Q: What does r²SCAN give for Ru5 Ta3 (#12) (no spin)?
A: The average volume per atom is 15 Å³/atom.

Task: estimate the r2SCAN+rVV10 result for Au3 P2 Y1 (#12).
Answer: average volume per atom 23 Å³/atom

Task: estimate the r2SCAN+U result for Fe3MoO6 (P-1).
Answer: average volume per atom 11 Å³/atom

Task: estimate the r²SCAN result for Ba6MgHf3RuOsO18 (Pm).
Answer: average volume per atom 14 Å³/atom

Task: estimate the r²SCAN result for Ag2 F11 Ta1 Xe1 (#15).
Answer: average volume per atom 16 Å³/atom

Q: What does r2SCAN+rVV10 give for Mo6 Se8 Ti1 (#2)?
A: The average volume per atom is 20 Å³/atom.

Task: estimate the HSEsol result for Bi1 Br6 Cs2 Na1 (#225).
Answer: average volume per atom 37 Å³/atom

Task: estimate the r2SCAN+rVV10 result for Cu1 O5 Te1 Ti1 (#2).
Answer: average volume per atom 13 Å³/atom

Q: What does r2SCAN+rVV10 give for Bi1 La2 S5 (#11)?
A: The average volume per atom is 25 Å³/atom.

Task: estimate the r2SCAN+rVV10 result for N4 P2 S1 Si1 (#29).
Answer: average volume per atom 13 Å³/atom

Q: What does r2SCAN+rVV10 give for Ti2Ni4P3 (P-3m1)?
A: The average volume per atom is 12 Å³/atom.

Q: What does r2SCAN+rVV10 give for In1 Po1 Sb1 Zn1 (#160)?
A: The average volume per atom is 33 Å³/atom.

Task: estimate the r²SCAN result for Fe1 Ge1 Te1 (#12).
Answer: average volume per atom 28 Å³/atom

Task: estimate the r²SCAN result for As2 Mn2 N1 Pr1 Sr1 (#107).
Answer: average volume per atom 21 Å³/atom

Q: What does r²SCAN give for Mg1 Sb2 Sn2 (#5)?
A: The average volume per atom is 35 Å³/atom.

Task: estimate the r2SCAN+rVV10 result for La2 Mg1 Sn1 Te6 (#12).
Answer: average volume per atom 32 Å³/atom

Task: estimate the r²SCAN result for H7 Hf1 Y2 (#164).
Answer: average volume per atom 9 Å³/atom

Task: estimate the r²SCAN result for Au4 Cu2 O3 (#6).
Answer: average volume per atom 13 Å³/atom

Task: estimate the r2SCAN+U+rVV10 result for Bi1 Co1 O6 Y1 (#60).
Answer: average volume per atom 12 Å³/atom

Q: What does r²SCAN give for TaRe4C5 (Amm2)?
A: The average volume per atom is 10 Å³/atom.

Task: estimate the r2SCAN+U result for MgCoPdO3 (P3m1).
Answer: average volume per atom 10 Å³/atom

Q: What does r²SCAN give for La1 Pd2 Ti4 (#129)?
A: The average volume per atom is 19 Å³/atom.

Q: What does r²SCAN give for B4 Fe1 Re3 (#187)?
A: The average volume per atom is 10 Å³/atom.

Task: estimate the r²SCAN result for Hg2 N3 Ti4 (#166).
Answer: average volume per atom 13 Å³/atom